Calculated properties

Sr2BiTaO6 [C2/m]
functional: DFT (r2SCAN)
B0: 139 GPa

Ag2Ga2Te3Se [C2]
functional: HSEsol
calculated bandgap energy: 1.2 eV

tetragonal CuMg2AlSe4 [I-4, #82]
functional: DFT (r2SCAN)
volumetric mass density: 3.95 g/cm3
E_coh per atom: 3.73 eV per atom

tetragonal ThIr2Si2 [P4/nmm, #129]
functional: phonons alone in r2SCAN, at 300 K
electron λ_mfp (300 K, r2SCAN): 3.6 nm

hexagonal Lu2CoAl3 [P6_3/mmc, #194]
functional: DFT (r2SCAN)
volume per atom: 18 Å³ per atom

chalcopyrite cadmium silicon arsenide
functional: DFT (r2SCAN)
high-frequency dielectric constant: 11.38
lowest optical phonon frequency at Γ: 51 cm-1
highest zone-centre phonon wavenumber with the longitudinal-optical (LO) correction: 400 cm-1
observed: electronic permittivity 11.6 (in the basal plane)

fluorite calcium fluoride
functional: G₀W₀@r2SCAN, with spin-orbit coupling where it matters, averaged at 300 K, over all directions
average hole effective mass (G0W0): 2.003 mₑ

MnCoP [Pnma]
functional: DFT (r2SCAN)
ΔEf: -0.6 eV per atom